compound; space group; system; functional; remark; defect formation enthalpy ΔHf [eV]
Hf2Ti2C3N; R-3m; neutral Ti vacancy defect (Vac_Ti), vs. pure elements, 32 atoms/cell; HSE06; doubtful: it includes the strain energy of another functional's geometry; 7.42
Ca3Cu2Zn2P4; P-3m1; neutral Ca-on-Zn antisite, 44-atom cell, from the pure elements; PBEsol; -; -0.05
B33 HfPt; Cmcm; neutral Pt vacancy defect (Vac_Pt), 24-atom simulation cell, Hf-rich chemical potentials; r²SCAN+SOC; doubtful: it includes the strain energy of another functional's geometry; 1.22
InAl3P2As2; Pm; neutral native P interstitial (P_i), vs. pure elements, 32 atoms/cell; PET-OMat-S+D3(BJ) (machine-learned potential); -; 2.33
Ca2TiPt3Si4; P-4m2; neutral Si vacancy defect (Vac_Si) (site 2 of 3), vs. pure elements, 40 atoms/cell; TM; doubtful: it includes the strain energy of another functional's geometry; 1.79
Y2Se3; C2/m; neutral Se vacancy (site 2 of 2), 30-atom cell, Se-rich; PET-OMat-S+D3(BJ) (machine-learned potential); -; 4.10
RbKAlF5; Pmmm; neutral K vacancy defect (Vac_K), vs. pure elements, 32 atoms/cell; PBEsol; -; 6.61
Ti6PtSn; Pm-3; neutral Pt vacancy, 32-atom cell, from the pure elements; rev-vdW-DF2; doubtful: it includes the strain energy of another functional's geometry; 5.36
Zn4Se3Te; I-42m; neutral Zn-on-Te antisite, 32-atom cell, from the pure elements; PET-OMat-S (machine-learned potential); -; 3.27
Al5P2Sb3; I-4m2; neutral Cu in an interstitial position (Cu_i), vs. pure elements, 50 atoms/cell; r2SCAN; -; 1.80
Ru3Co3Ge2Si4; Amm2; neutral Ru vacancy defect (Vac_Ru) (next to 2 Co, 4 Ge, 4 Ru and 4 Si), vs. pure elements, 36 atoms/cell; HSE06; doubtful: it includes the strain energy of another functional's geometry; 1.66
La4PdAg3; Pmm2; neutral La vacancy defect (Vac_La) (next to 6 Ag and 1 Pd), vs. pure elements, 32 atoms/cell; PET-OMat-S (machine-learned potential); -; 1.82
A15 Fe; Pm-3n; neutral vacancy (Vac_Fe) (12-fold site), vs. pure elements, 32 atoms/cell; r²SCAN+rVV10; -; 2.22
Co3In7; Im-3m; neutral In vacancy defect (Vac_In) (7-fold site), 40-atom simulation cell, In-rich chemical potentials; r²SCAN+rVV10; -; 1.09
BaFeCoP2; I-4m2; neutral Co-on-Fe antisite, 25-atom cell, from the pure elements; vdW-DF; doubtful: it includes the strain energy of another functional's geometry; -0.03
ZrRhZnIn; F-43m; neutral Rh vacancy defect (Vac_Rh), vs. pure elements, 32 atoms/cell; PBEsol; -; 2.02
SrPb2O2Cl2; C2/m; neutral O vacancy defect (Vac_O), vs. pure elements, 28 atoms/cell; rVV10; -; 3.99
Zr6RhSb2; P31m; neutral H interstitial, 27-atom cell, from the pure elements; HSE06; doubtful: it includes the strain energy of another functional's geometry; -0.66
Sr2HfAlO6; Fm-3m; neutral Hf vacancy defect (Vac_Hf), vs. pure elements, 40 atoms/cell; r²SCAN+D3(BJ)+SOC; -; 18.58
InGa4Al3N8; Pm; neutral Ga-on-In antisite, 64-atom cell, from the pure elements; SCAN+rVV10; doubtful: it includes the strain energy of another functional's geometry; -1.65
Mg2Au4AgZn; P4/mmm; neutral Au-on-Ag antisite defect (Au_Ag), vs. pure elements, 32 atoms/cell; HSE06; doubtful: it includes the strain energy of another functional's geometry; -0.13
CaTi2IrO8; Cmmm; neutral O vacancy defect (Vac_O) (next to 2 Ti), vs. pure elements, 24 atoms/cell; LAK; doubtful: it includes the strain energy of another functional's geometry; 0.88
LaCoNi; P-6m2; neutral native Co interstitial (Co_i), vs. pure elements, 24 atoms/cell; r2SCAN; doubtful; 0.70
Pt6ZnSb; P4/mmm; neutral Pt vacancy (next to 8 Pt, 2 Sb and 2 Zn), 32-atom cell, from the pure elements; PET-OMAD-S (machine-learned potential); -; 0.97
YSc3Al2N6; P2/m; neutral Sc vacancy defect (Vac_Sc) (site 2 of 2), vs. pure elements, 24 atoms/cell; r2SCAN; doubtful: a reported test of magnetic order or of stability may not show what is said of it; 8.60
AcScO3; R-3c; neutral O vacancy defect (Vac_O), vs. pure elements, 40 atoms/cell; SevenNet-l3i5 (machine-learned potential); -; 5.92
MgSc2Br6; C2/m; neutral Sc vacancy, 27-atom cell, from the pure elements; LDA; doubtful: it includes the strain energy of another functional's geometry; 1.03
Co2NiCuAl4; P4/mmm; neutral Ni-on-Cu antisite defect (Ni_Cu), vs. pure elements, 32 atoms/cell; PBEsol; -; -0.89
ScZn2Ga; P4/mmm; neutral Ga vacancy defect (Vac_Ga), vs. pure elements, 32 atoms/cell; PET-OMat-S (machine-learned potential); -; 1.55
Zr2Se3Te; -; neutral Zr vacancy (next to 5 Se and 1 Te) in a sheet, 24-atom cell, from the pure elements; r2SCAN; -; 6.01
YTaCo4B4; P4/mmm; neutral Y-on-Co antisite defect (Y_Co), vs. pure elements, 40 atoms/cell; mBEEF; doubtful: it includes the strain energy of another functional's geometry; 5.37
SrLa2RuO6; R-3; neutral La vacancy defect (Vac_La), vs. pure elements, 30 atoms/cell; PBEsol; -; 6.89